## Sr3Zn2Ga2 in C2/m
DFT (r2SCAN) results
states at the Fermi level per eV per atom of its element (Sr 4d): 0.74
states at the Fermi level per eV per atom of its element (Zn 3d): 0.007
states at the Fermi level per eV per atom of its element (Ga 4s): 0.027
states at the Fermi level per eV per atom of its element (Ga 4p): 0.60

## KNa2BiI6 (potassium sodium bismuth iodide) in C2
r²SCAN+rVV10 results
mean Bader basin volume (K): 21.8 Å³
mean Bader basin volume (Na): 10.3 Å³
mean Bader basin volume (Bi): 24.7 Å³
mean Bader basin volume (I): 54.7 Å³

## Rb3AgMo2O8 in P-3m1
DFT (r2SCAN) results
hole mass (in the ab plane): 16 m_e

## Ni8Bi8SI in P4
DFT (r2SCAN) results
unscreened plasma energy of free electrons: 2.40 eV
least unscreened plasma energy over polarisations: 1.51 eV
lowest plasmon: 15.31 eV
sunlight absorbed by an opaque piece: 54 %
daylight through a 10 nm film: 28 %
width of hyperbolic range: 0.00 eV

## intermetallic VNi4Zn in C2/m
DFT (r2SCAN) results
energy of formation: -0.14 eV per atom

## intermetallic CaZnGa in P6_3/mmc
DFT (r2SCAN) results
states at the Fermi level: 0.40 per eV per atom

## Rb2PO3F in Pnma
DFT (r2SCAN) results
energy of formation: -2.60 eV per atom

## intermetallic BaScPd in P4/nmm
DFT (r2SCAN) results
absorption of a small sphere in water (400 to 700 nm): 34 μm²/μm³
absorption of a small sphere in water (700 to 1350 nm): 6.6 μm²/μm³

## C24H22ClNO3 in P1
r²SCAN+rVV10 results
field gradient Vzz (N): -10.7 ×10²¹ V/m²
field gradient's asymmetry (N): 0.12
quadrupole coupling size (N): 5.30 MHz
highest NQR line (N): 4.14 MHz
field gradient Vzz (Cl): 34.5 ×10²¹ V/m²
field gradient's asymmetry (Cl): 0.14

## C16H10O2S in P-1
r²SCAN+rVV10 results
energy above hull: 233 meV/atom
cohesive energy: 5.42 eV/atom
density: 1.49 g/cm³

## Sr3CaV4O12 (strontium calcium vanadium oxide) in Cm
r²SCAN+U results
field gradient Vzz (Ca): 2.00 ×10²¹ V/m²
field gradient's asymmetry (Ca): 0.21
quadrupole coupling size (Ca): 1.97 MHz
highest NQR line (Ca): 0.420 MHz

## intermetallic Ba3Au3Sn in C2/m, 119Sn Mössbauer spectrum
DFT (r2SCAN) results
isomer shift against CaSnO3 or SnO2 (Sn): 2.12 mm/s
quadrupole splitting (Sn): -1.10 mm/s
field gradient Vzz (Sn): 11.6 ×10²¹ V/m²
field gradient's asymmetry (Sn): 0.97